Computed values

Q: What does r2SCAN meta-GGA give for Si<sub>2</sub>CGe in #25?
A: The density of states within about 0.4 eV of the Fermi level is 0.078 states/eV per atom.

Task: estimate the DFT (PBEsol) result for Cd substituting for Al in GaAlNAs in P3m1 (under -1% of biaxial strain in the (0001) plane (on the ordered crystal's own axes), 1 in 9).
Answer: density of states within about 0.4 eV of the Fermi level 0.172 states/eV per atom

Task: estimate the DFT (PBE) result for Nb<sub>2</sub>AsN in #7.
Answer: density of states within about 0.4 eV of the Fermi level 0.371 states/eV per atom and energy of mixing from NbN and NbAs in the I41md structure 375.8 meV/atom

Task: estimate the DFT (PBEsol) result for CaPd<sub>5</sub> in #191 (+1.6% biaxial strain in the (0001) plane).
Answer: density of states within about 0.4 eV of the Fermi level 0.836 states/eV per atom

Task: estimate the DFT-LDA result for ordered Hf<sub>0.5</sub>Zr<sub>0.5</sub>NbW in #51 (remark: doubtful).
Answer: density of states within about 0.4 eV of the Fermi level 0.863 states/eV per atom

Task: estimate the DFT (PBE) result for Pb substituting for W in TaWMoN3 in R3 (under +0.75% of biaxial strain in the (0001) plane, 1 in 4).
Answer: density of states within about 0.4 eV of the Fermi level 0.437 states/eV per atom

Task: estimate the vdW-DF-cx result for a neutral Ti-site vacancy (site 2 of 2) in ordered Hf<sub>0.25</sub>Ti<sub>0.75</sub>Si<sub>2</sub> in #21 (cell size N<sub>atoms</sub> = 36).
Answer: density of states within about 0.4 eV of the Fermi level 0.401 states/eV per atom

Task: estimate the r2SCAN meta-GGA result for neutral B at an interstitial site in FeB-type hafnium monosilicide (cell size N<sub>atoms</sub> = 32).
Answer: density of states within about 0.4 eV of the Fermi level 0.291 states/eV per atom

Task: estimate the DFT (PBE) result for ordered Hf<sub>0.625</sub>Zr<sub>0.375</sub>Si in #5.
Answer: density of states within about 0.4 eV of the Fermi level 0.323 states/eV per atom and energy of mixing from ZrSi and HfSi in the Cmcm structure 0.323 meV/atom

Task: estimate the DFT (PBE) result for a N-for-C substitution (4-fold site) in InAl<sub>3</sub>C<sub>3</sub> in #187 (doped with 16.7% nitrogen).
Answer: density of states within about 0.4 eV of the Fermi level 0.233 states/eV per atom

Task: estimate the r2SCAN+rVV10 result for SnGe<sub>2</sub>Sb<sub>2</sub>Te<sub>6</sub> in #8.
Answer: density of states within about 0.4 eV of the Fermi level 0.167 states/eV per atom

Q: What does PBE+D3(BJ) give for a neutral Ti vacancy (site 1 of 2) in HfTi4Se10 in P-3m1 (45-atom cell)?
A: The density of states within about 0.4 eV of the Fermi level is 0.416 states/eV per atom.